DFT results

Within r2SCAN, hydrogen at an interstitial site neighboring a substitutional nitrogen impurity at the phosphorus site in InP (indium monophosphide) (charge +1, C3v symmetry, local vibrational mode: the highest of 4, mainly a stretch of N-H) is found to have a share of the mode's kinetic energy (on the defect's H) of 0.94, a share of the mode's kinetic energy (on the defect's N) of 0.06 and an angle of the motion from a ⟨111⟩ direction (for the defect's H) of 0 degrees.
Within r2SCAN, interstitial C next to interstitial O in 4H-SiC (P63mc) (4H polytype, charge -2, C1 symmetry, local vibrational mode: the highest of 4 found about its light atoms) is found to have a share of the mode's kinetic energy (on the defect's C) of 0.51, a share of the mode's kinetic energy (on a C 1.47 Å from the defect's C) of 0.42, a share of the mode's kinetic energy (on a Si 1.74 Å from the defect's C) of 0.03 and an angle of the motion from the c axis (for the defect's C) of 72 degrees.